Y5Zn2Bi (space group I4/mcm) / r2SCAN meta-GGA / electric field gradient Vzz at Zn: -4.80 ×10²¹ V/m² / EFG asymmetry parameter η at the Zn site: 0.33 / unsigned quadrupole coupling constant (QCC) of Zn: 14.2 MHz / highest NQR transition frequency for Zn: 4.17 MHz / electric field gradient Vzz at Bi: -16.9 ×10²¹ V/m² / EFG asymmetry parameter η at the Bi site: 0.00
AgGa4S7 (space group Pmn2_1) / r2SCAN+rVV10 / electric field gradient Vzz at Ag: 15.5 ×10²¹ V/m² / EFG asymmetry parameter η at the Ag site: 0.30
Ca8Pd2Sn (space group C2/m) / r2SCAN meta-GGA / electric field gradient Vzz at Pd: -2.78 ×10²¹ V/m² / EFG asymmetry parameter η at the Pd site: 0.50 / unsigned quadrupole coupling constant (QCC) of Pd: 44.3 MHz / highest NQR transition frequency for Pd: 12.7 MHz / electric field gradient Vzz at Sn: 8.36 ×10²¹ V/m² / EFG asymmetry parameter η at the Sn site: 0.43
Lu2MoO6 (space group C2/c) / r2SCAN meta-GGA / electric field gradient Vzz at Mo: 9.21 ×10²¹ V/m² / EFG asymmetry parameter η at the Mo site: 0.93 / unsigned quadrupole coupling constant (QCC) of Mo: 4.90 MHz / highest NQR transition frequency for Mo: 1.31 MHz
C14H18BrNOS (space group P2_1) / r2SCAN+rVV10 / electric field gradient Vzz at O: -12.4 ×10²¹ V/m² / EFG asymmetry parameter η at the O site: 0.59 / unsigned quadrupole coupling constant (QCC) of O: 7.68 MHz / highest NQR transition frequency for O: 2.17 MHz / electric field gradient Vzz at N: -7.75 ×10²¹ V/m² / EFG asymmetry parameter η at the N site: 0.28
Y4ZnSb (space group F-43m) / r2SCAN meta-GGA / electric field gradient Vzz at Zn: 5.78 ×10²¹ V/m² / EFG asymmetry parameter η at the Zn site: 0.00 / unsigned quadrupole coupling constant (QCC) of Zn: 17.1 MHz / highest NQR transition frequency for Zn: 5.12 MHz / electric field gradient Vzz at Sb: -12.4 ×10²¹ V/m² / EFG asymmetry parameter η at the Sb site: 0.00
C16H15N3O2S (space group P-1) / r2SCAN+rVV10 / electric field gradient Vzz at S: 2.22 ×10²¹ V/m² / EFG asymmetry parameter η at the S site: 0.53 / unsigned quadrupole coupling constant (QCC) of S: 3.72 MHz / highest NQR transition frequency for S: 1.94 MHz
AgCu3S3 (space group R-3) / r2SCAN meta-GGA / electric field gradient Vzz at Ag: -0.92 ×10²¹ V/m² / EFG asymmetry parameter η at the Ag site: 0.00 / electric field gradient Vzz at Cu: -1.47 ×10²¹ V/m² / EFG asymmetry parameter η at the Cu site: 0.98 / unsigned quadrupole coupling constant (QCC) of Cu: 7.82 MHz / highest NQR transition frequency for Cu: 4.49 MHz